DFT results

Calculations on the H–C complex (H_i–C_i) in diamond (carbon) (charge 0, spin 1/2, about Cs symmetry, nucleus: C with 4 C at 1.44 to 1.58 Å, 2.23 Å from the atom with the most spin, mean of 2 alike) with hybrid DFT (HSE06) yield a principal ¹³C hyperfine value (smallest in size) of 55.8 MHz, a principal ¹³C hyperfine value (middle in size) of 57.1 MHz, a principal ¹³C hyperfine value (largest in size) of 74.2 MHz and a core-polarization part of the isotropic ¹³C hyperfine coupling of -4.62 MHz.
With DFT (r2SCAN), we obtain for S in place of Si at the Σ = 5 (310) symmetric tilt grain boundary (tilt axis [001]) in fluorite CoSi2 (most stable site, one solute atom per 0.89 nm²) a shortest S-Co distance from the solute of 2.16 Å, a shortest S-Si distance from the solute of 2.30 Å, a Bader charge of the S solute of -1.23 e and a Voronoi volume of the S solute of 15.5 Å³.
With ωB97M-V//r2SCAN+rVV10, we obtain for the reaction O-H* + Hf(NEtMe)4 → O-Hf(NEtMe)3* + HNEtMe (Hf(NEtMe)4 = tetrakis(ethylmethylamido)hafnium) at a full inhibitor layer of acetic acid (bound by AcOH + OH* → C2H3O2* + H2O; 6.7 per nm²), less one molecule per cell, on a-HfO2 with a surface OH coverage of 6.7 per nm² (1.19 nm² cell) (remark: not checked against measurements; a surface atom is drawn up, over an unknown barrier; one patch of a glass that a learned potential made; the separated products may be too high) a reaction energy (from the separated reactants to the separated products) of -1.10 eV.
With transition-state theory on HSE06-D3(BJ)//r2SCAN+rVV10, we obtain for the reaction O-TaCl4* + BH3 → O-TaHCl3* + BH2Cl (ligand swap with a co-reactant; following O-H* + TaCl5 → O-TaCl4* + HCl; the grafted Ta is bonded to one O and one OH of the surface) on hydroxylated α-cristobalite SiO2(101) with 4.9 single silanols per nm² (1.63 nm² cell) (remark: not checked against measurements; the products lie above the transition state; the saddle may be that of another motion) a log10 of the rate of crossing the barrier in s⁻¹ (from the gas at 1 Torr, per free site, 200 °C) of 2.5, a log10 of the rate of crossing the barrier in s⁻¹ (from the gas at 1 Torr, per free site, 300 °C) of 2.8, a log10 of the rate of crossing the barrier in s⁻¹ (from the gas at 1 Torr, per free site, 400 °C) of 3.1, a log10 of the rate constant of crossing the barrier in s⁻¹ (from the adsorbed state, 100 °C) of 1.7, a log10 of the rate constant of crossing the barrier in s⁻¹ (from the adsorbed state, 200 °C) of 4.5 and a log10 of the rate constant of crossing the barrier in s⁻¹ (from the adsorbed state, 300 °C) of 6.4.
With ωB97M-V//ωB97X-D3(BJ), we obtain for the gas-phase DEA reaction Ru(O)H2 + e⁻ → RuH2 + O⁻ (remark: not checked against measurements; unsure, as CCSD(T) disagrees) a thermochemical threshold energy at 0 K of 3.36 eV.
With HSE06 ΔSCF on r2SCAN+rVV10 geometries, we obtain for a surface Mg atom (bonded to 5 O; 1.1 Å below the adsorbate-free surface's top heavy atom; one of 2 alike) beside intact adsorbed SiCl4 on hydroxylated MgO(111) surface with 13.1 bridging OH groups per nm² (coverage 1.09 per nm²) (remark: its lab check passed, but had no case like this; its calibration, in a metal, may not carry over; a bond of the surface opens) a core-level Mg 2p3/2 binding energy (from the vacuum level of the adsorbate-free surface, calibrated to one measured line) of 51.89 eV.
Calculations on a Cl atom (bonded to Zr, and to Zn of the surface) of intact adsorbed ZrCl4 on bare a-InGaZnO4 surface (coverage 0.86 per nm²) with r2SCAN ΔSCF on r2SCAN+rVV10 geometries (remark: not checked against measurements; one small patch, and a learned potential made the glass) yield a core-level Cl 2p3/2 binding-energy shift (relative to Cl bonded to Zr in gaseous ZrCl4) of -1.03 eV, an initial-state part of the Cl 2p3/2 shift (relative to Cl bonded to Zr in gaseous ZrCl4) of 0.14 eV and a final-state (screening) part of the Cl 2p3/2 shift (relative to Cl bonded to Zr in gaseous ZrCl4) of -1.17 eV.
Calculations on V_O + 2 H near the a-Al2O3/a-SiO2 interface (1.2 Å into the amorphous Al2O3 from interface 1) with hybrid DFT (HSE06) (remark: one site in one model; the defect moves or rebonds away from this site; this method missed its lab check) yield an isotropic H-1 hyperfine coupling of the atom with the most spin (charge state +1) of 710.0 MHz.
With scalar-relativistic r2SCAN, we obtain for an isolated system of one neutral technetium atom and one neutral cadmium atom (lowest electronic state found, classical scattering by the repulsive part of the potential, by centre-of-mass energy) (remark: not checked against measurements) a momentum-transfer cross section (at 100 eV) of 5.11 Å², a momentum-transfer cross section (at 300 eV) of 3.21 Å², a momentum-transfer cross section (at 1000 eV) of 1.84 Å² and a momentum-transfer cross section (at 3000 eV) of 1.01 Å².
Calculations on a C atom (in C10H8Co; bonded to H, 2 C and Co; one of 8 alike) of reacted CoCp2 (split into C10H8Co (on Ru) and 2 × H (on Ru)) on bare RuAl(110) (coverage 1.00 per nm²) with PBEsol ΔSCF on r2SCAN+rVV10 geometries (remark: its lab check passed, but had no case like this; other products may be lower) yield a core-level C 1s binding energy (from the Fermi level, calibrated to one measured line) of 284.62 eV.
With dielectric-dependent r2SCAN hybrid on r2SCAN geometries, we obtain for the threading dislocation of pure edge character (Burgers vector a) in aluminum nitride [P63mc] (Burgers vector 1/3⟨11-20⟩, line along [0001], glide plane (1-100), lowest core structure found, dipole array with cores 16 Å apart) (remark: the same calculation in HSE06 missed its lab check) a highest filled level above the bulk valence band (over both cores, with a bulk gap of 6.64 eV) of 0.53 eV and a lowest empty level above the bulk valence band (over both cores, with a bulk gap of 6.64 eV) of 5.49 eV.
With ωB97M-V//ωB97X-D3(BJ), we obtain for the gas-phase dissociative electron attachment e⁻ + BH2(OMe) → BH(OMe) + H⁻ (remark: not checked against measurements) a thermochemical threshold energy at 0 K of 3.71 eV.